Computed values

crystal; space group; method; result; observed
Ti2RuZn; Fm-3m; r2SCAN meta-GGA; "crystal density 7.32 g/cm^3; formation energy with respect to competing phases 123 meV atom⁻¹; cohesive energy per atom 4.70 eV atom⁻¹; electronic DOS g(E_F) 0.68 per eV per atom"; -
LiMn4Zn4Ge4; Imm2; r2SCAN meta-GGA; "crystal density 6.44 g/cm^3; cohesive energy per atom 2.84 eV atom⁻¹; electronic DOS g(E_F) 0.322 per eV per atom"; -
LiGaCrVO7; P1; r2SCAN+U; crystal density 3.83 g/cm^3; -
Ac5Pt3; P63/mcm; r2SCAN+rVV10; "crystal density 11.58 g/cm^3; formation energy with respect to competing phases 59 meV atom⁻¹; cohesive energy per atom 5.59 eV atom⁻¹; electronic DOS g(E_F) 0.87 per eV per atom"; -
ThZrCl8; I-4; r2SCAN+rVV10; "crystal density 4.14 g/cm^3; formation energy with respect to competing phases 47 meV atom⁻¹; cohesive energy per atom 4.61 eV atom⁻¹"; -
Tl2Ti(BO3)2; R-3m; r2SCAN+rVV10; "crystal density 6.59 g/cm^3; cohesive energy per atom 5.93 eV atom⁻¹"; -
CuMnF5; C2/c; r2SCAN meta-GGA; "crystal density 4.01 g/cm^3; cohesive energy per atom 4.02 eV atom⁻¹; electronic DOS g(E_F) 0.152 per eV per atom"; -
BaY2CoO5; Immm; r2SCAN+U; "crystal density 6.04 g/cm^3; formation energy with respect to competing phases 10 meV atom⁻¹"; -
CaEuS2; P4/mmm; r2SCAN meta-GGA; "crystal density 4.37 g/cm^3; formation energy with respect to competing phases 20 meV atom⁻¹; cohesive energy per atom 4.98 eV atom⁻¹; electronic DOS g(E_F) 0.18 per eV per atom"; -
Cu2MgTiS4; Pmn21; r2SCAN meta-GGA; "crystal density 3.46 g/cm^3; cohesive energy per atom 4.32 eV atom⁻¹"; -
Lu4As2Te3; Immm; r2SCAN meta-GGA; "crystal density 8.05 g/cm^3; formation energy with respect to competing phases 47 meV atom⁻¹; cohesive energy per atom 4.89 eV atom⁻¹"; -
CoCl2; P-3m1; r2SCAN+rVV10; "crystal density 3.52 g/cm^3; formation energy with respect to competing phases -230 meV atom⁻¹; cohesive energy per atom 3.61 eV atom⁻¹"; "CoCl2 (R-3m): cohesive energy = 3.47 eV per atom; CoCl2 (hexagonal, R-3m): density = 3.356 g/cm³ (298 K)"